First-principles data

GGA-PBEsol predicts that AgAl2CuS4 (I-4) has a harmonic mean of the directional hole effective masses of 0.735 m_0, a G_VRH of 28.01 GPa, an aggregate Young's modulus Y (VRH) of 75.52 GPa, a c11 of 106.3 GPa and a c12 of 69.89 GPa.

PW91 gives Li4AsH (I41/a) (-2.25% uniaxial strain along [001], other dimensions held) a harmonic mean of the directional hole effective masses of 1.024 m_0.

GGA-PBE predicts that MgSeSrTe (R3m) has a harmonic mean of the directional hole effective masses of 0.408 m_0, a G_VRH of 20.86 GPa, an aggregate Young's modulus Y (VRH) of 53.81 GPa, a c11 of 66.44 GPa and a c12 of 32.23 GPa.

GGA-PBE predicts that Al3La2O9Sc (P-3m1) (on the lattice of La2YAl3O9) has a harmonic mean of the directional hole effective masses of 0.829 m_0.